Calculations on Ba2 Cd1 P2 (space group Cmc2$_{1}$) with SCAN0 yield a calculated minimum vertical band gap of 2.143 eV.